{"compound": "As1 Ga1 In4 Sb4", "space_group": "Imm2", "system": "under biaxial strain of +1.2% in the (001) plane", "method": "DFT-r2SCAN", "longest Sb–X distance (X = first-shell neighbor) [Å]": 2.829, "lattice strain perpendicular to the (001) planes [%]": -1.252}
{"compound": "As3 Ga1 In3 Sb1", "space_group": "Pm", "system": "+1.5% strain applied along the [001] axis", "method": "DFT-r2SCAN", "longest Sb–X distance (X = first-shell neighbor) [Å]": 2.775, "average lateral strain [%]": -0.398}
{"compound": "Al4 P3 Sb1", "space_group": "Amm2", "method": "DFT-PBEsol", "longest Sb–X distance (X = first-shell neighbor) [Å]": 2.579}
{"compound": "Al2 As1 Sb1", "space_group": "Pmn2₁", "system": "under 3 GPa", "method": "DFT-r2SCAN", "longest Sb–X distance (X = first-shell neighbor) [Å]": 2.626, "ΔV/V [%]": -4.185}